Simulation summary

Compound & Space group & System & Functional & Result \\
\hline
HfTiSi4 & Amm2, orthorhombic & neutral antisite titanium on the silicon sublattice (site 3 of 4), cell size N_atoms = 30 & AM05 & density of electronic states g(E) within roughly 0.4 eV on either side of the Fermi level 0.380 states/eV per atom \\
PtSeTe & P3m1, trigonal & bromine atom occupying a tellurium lattice site, 1 of 9 replaced & PBEsol & density of electronic states g(E) within roughly 0.4 eV on either side of the Fermi level 0.368 states/eV per atom \\
PdAuSn8 & C2, monoclinic & antimony atom occupying a tin lattice site (site 2 of 2), 1 of 24 replaced & PBEsol & density of electronic states g(E) within roughly 0.4 eV on either side of the Fermi level 0.403 states/eV per atom \\
Ta2WNb2MoC3N3 & Cm & - & rev-vdW-DF2 & density of electronic states g(E) within roughly 0.4 eV on either side of the Fermi level 0.299 states/eV per atom; formation energy referenced to the P31m phases of Ta2WNb3C3N3 and Ta2WMo3C3N3 -16.87 meV per atom \\